Calculated properties

crystal	space group	system	functional	calculated band gap E_g [eV]
WVS3Se	P3m1	+1.5% biaxial strain in the (0001) plane, other dimensions held	PBEsol+SOC	0.0